DFT results

## 3-atom Ru cluster on TiN(111) capped by 1 ML NH occupying the N sites of the following layer, minimum-energy configuration found, non-reacted with the surface
RPBE results
remark: the same calculation in r2SCAN+rVV10 missed its lab check; a much lower form counts as reacted only by a slightly stretched bond; rests on an intact structure that is metastable against reacting with the surface; an idealized termination
energy per metal atom referenced to the bulk phase of the metal: 3.13 eV
binding energy per atom relative to free atoms (positive = bound): 2.84 eV

## reaction Cu(P(CH3)3)(acac)* → Cu(P(CH3)3)* + acac* on Al-terminated θ-CuAl2(001) precovered with 10.9 Al per nm², 1.83 nm² cell, acac: acetylacetonate
r2SCAN+rVV10//rev-vdW-DF2 results
remark: the same calculation in rev-vdW-DF2 missed its lab check on clean surfaces' barriers; the surface itself rearranges; the layer rearranges into a higher form than its reference, and a lower one may exist; the saddle has no imaginary mode on a rigid slab; an earlier saddle may be higher
transition-state energy relative to the separately adsorbed products: 1.69 eV